With PBE-D3(BJ), we obtain for microporous AlPO4 (IZA code ATO) at 325 K under a pressure of 4 bar an energy above the quartz form of 8.06 kJ/mol per T.
Calculations on microporous SiO2 (IZA code ATO) at 313 K under a pressure of 3.4 bar with PBE-D3(BJ) yield an energy above the quartz form of 8.5 kJ/mol per T.